With r2SCAN+U+rVV10 shifted to the HSE06 gap, we obtain for MnPa6Cl15 [No. 42] a calculated onset–gap separation (E_onset − E_gap) of 0.14 eV, an optical absorption edge at 10 μm⁻¹ (direct transitions only) of 0.94 eV, a linear absorption coefficient (direct transitions, 589 nm) of 9.4 per μm and an ideal solar cell efficiency for a 0.5 μm thick absorber with direct absorption only of 23.5 %.

With r2SCAN+rVV10 shifted to the HSE06 gap, we obtain for CsFe2S3 [No. 63] a calculated onset–gap separation (E_onset − E_gap) of 0.03 eV, an optical absorption edge at 10 μm⁻¹ (direct transitions only) of 2.61 eV, a linear absorption coefficient (direct transitions, 589 nm) of 0.00 per μm and an ideal solar cell efficiency for a 0.5 μm thick absorber with direct absorption only of 12.3 %.

With r2SCAN+U shifted to the HSE06 gap, we obtain for Ca2ZrMoO6 [No. 14] a calculated onset–gap separation (E_onset − E_gap) of 0.24 eV, an optical absorption edge at 10 μm⁻¹ (direct transitions only) of 2.94 eV, a linear absorption coefficient (direct transitions, 589 nm) of 4.3 per μm and an ideal solar cell efficiency for a 0.5 μm thick absorber with direct absorption only of 14.2 %.

With r2SCAN+rVV10 shifted to the HSE06 gap, we obtain for CsIrHBr6 [No. 1] a calculated onset–gap separation (E_onset − E_gap) of 0.00 eV, an optical absorption edge at 10 μm⁻¹ (direct transitions only) of 0.99 eV, a linear absorption coefficient (direct transitions, 589 nm) of 13 per μm and an ideal solar cell efficiency for a 0.5 μm thick absorber with direct absorption only of 31.0 %.

With r2SCAN+U shifted to the HSE06 gap, we obtain for Sr2Co2O5 [P1] a calculated onset–gap separation (E_onset − E_gap) of 0.43 eV, an optical absorption edge at 10 μm⁻¹ (direct transitions only) of 2.30 eV, a linear absorption coefficient (direct transitions, 589 nm) of 0.87 per μm and an ideal solar cell efficiency for a 0.5 μm thick absorber with direct absorption only of 15.5 %.

Calculations on Sr3SbN [No. 194] with r2SCAN+rVV10 shifted to the HSE06 gap yield a calculated onset–gap separation (E_onset − E_gap) of 0.06 eV, an optical absorption edge at 10 μm⁻¹ (direct transitions only) of 2.25 eV, a linear absorption coefficient (direct transitions, 589 nm) of 9.2 per μm and an ideal solar cell efficiency for a 0.5 μm thick absorber with direct absorption only of 29.4 %.

With r2SCAN+rVV10 shifted to the HSE06 gap, we obtain for HfZr2S6 [No. 12] a calculated onset–gap separation (E_onset − E_gap) of 0.65 eV, an optical absorption edge at 10 μm⁻¹ (direct transitions only) of 2.60 eV, a linear absorption coefficient (direct transitions, 589 nm) of 0.089 per μm and an ideal solar cell efficiency for a 0.5 μm thick absorber with direct absorption only of 11.9 %.

Calculations on Pm5SmN6 [C2/m] with r2SCAN shifted to the HSE06 gap (remark: 4f levels left out) yield a calculated onset–gap separation (E_onset − E_gap) of 0.18 eV, an optical absorption edge at 10 μm⁻¹ (direct transitions only) of 0.83 eV, a linear absorption coefficient (direct transitions, 589 nm) of 24 per μm and an ideal solar cell efficiency for a 0.5 μm thick absorber with direct absorption only of 17.3 %.

Calculations on LaAgTe2 [Amm2] with r2SCAN+rVV10 shifted to the HSE06 gap yield a calculated onset–gap separation (E_onset − E_gap) of 0.59 eV, an optical absorption edge at 10 μm⁻¹ (direct transitions only) of 1.83 eV, a linear absorption coefficient (direct transitions, 589 nm) of 9.9 per μm and an ideal solar cell efficiency for a 0.5 μm thick absorber with direct absorption only of 11.6 %.

With r2SCAN+rVV10 shifted to the HSE06 gap, we obtain for RbSbSeS [P-1] a calculated onset–gap separation (E_onset − E_gap) of 0.13 eV, an optical absorption edge at 10 μm⁻¹ (direct transitions only) of 2.83 eV, a linear absorption coefficient (direct transitions, 589 nm) of 0.00 per μm and an ideal solar cell efficiency for a 0.5 μm thick absorber with direct absorption only of 14.0 %.

Calculations on NdBi2O4Cl [No. 123] with r2SCAN shifted to the HSE06 gap (remark: 4f levels left out) yield a calculated onset–gap separation (E_onset − E_gap) of 0.63 eV, an optical absorption edge at 10 μm⁻¹ (direct transitions only) of 4.29 eV, a linear absorption coefficient (direct transitions, 589 nm) of 0.00 per μm and an ideal solar cell efficiency for a 0.5 μm thick absorber with direct absorption only of 5.0 %.

Calculations on Au(AsF6)F [Imma] with r2SCAN shifted to the HSE06 gap yield a calculated onset–gap separation (E_onset − E_gap) of 0.10 eV, an optical absorption edge at 10 μm⁻¹ (direct transitions only) of 2.75 eV, a linear absorption coefficient (direct transitions, 589 nm) of 0.00 per μm and an ideal solar cell efficiency for a 0.5 μm thick absorber with direct absorption only of 5.1 %.

Calculations on LaAgZnAs2 [No. 156] with r2SCAN shifted to the HSE06 gap yield a calculated onset–gap separation (E_onset − E_gap) of 0.09 eV, an optical absorption edge at 10 μm⁻¹ (direct transitions only) of 1.65 eV, a linear absorption coefficient (direct transitions, 589 nm) of 45 per μm and an ideal solar cell efficiency for a 0.5 μm thick absorber with direct absorption only of 23.9 %.

Calculations on RbBa2IrO4 [No. 139] with r2SCAN shifted to the HSE06 gap yield a calculated onset–gap separation (E_onset − E_gap) of 0.37 eV, an optical absorption edge at 10 μm⁻¹ (direct transitions only) of 2.87 eV, a linear absorption coefficient (direct transitions, 589 nm) of 0.0082 per μm and an ideal solar cell efficiency for a 0.5 μm thick absorber with direct absorption only of 10.1 %.

Calculations on Ag2MnF6 [P42/mnm] with r2SCAN+U shifted to the HSE06 gap yield a calculated onset–gap separation (E_onset − E_gap) of 0.20 eV, an optical absorption edge at 10 μm⁻¹ (direct transitions only) of 2.79 eV, a linear absorption coefficient (direct transitions, 589 nm) of 0.00 per μm and an ideal solar cell efficiency for a 0.5 μm thick absorber with direct absorption only of 8.5 %.

With r2SCAN shifted to the HSE06 gap, we obtain for Ca3Si8P14 [No. 14] a calculated onset–gap separation (E_onset − E_gap) of 0.63 eV, an optical absorption edge at 10 μm⁻¹ (direct transitions only) of 2.59 eV, a linear absorption coefficient (direct transitions, 589 nm) of 0.68 per μm and an ideal solar cell efficiency for a 0.5 μm thick absorber with direct absorption only of 13.4 %.